According to MACE-MPA-0 (machine-learned potential), ZrHf4N5 (I4/m) has a lowest ω_opt(Γ) (< 0 if imaginary) of 90.78 cm^-1.
According to PBE, AlIn3O6 (R3) has a theoretical lowest direct bandgap of 1.731 eV.